{"formula": "AcInSe2", "sg": "P21/m, no. 11", "case": "on the lattice of AcInTe2", "xc": "DFT-PBEsol", "theoretical lowest direct bandgap [eV]": 1.470}
{"formula": "Ir5ZnAl4", "sg": "P4/mmm, no. 123", "xc": "DFT-r2SCAN", "near-Fermi-level density of states (DOS, window half-width ≈ 0.2 eV) [states/eV per atom]": 0.116}
{"formula": "cubic BaSnO3", "sg": "Pm-3m", "lab value": "band gap 3.1 eV (perovskite)", "xc": "DD-RSH-CAM", "theoretical bandgap energy [eV]": 3.9}
{"formula": "epsilon-Ag3Sn", "case": "-1% biaxial strain in the (001) plane", "xc": "MACE-MPA-0 (machine-learned potential)", "remark": "without LO-TO splitting", "highest Γ-point phonon frequency [cm⁻¹]": 137}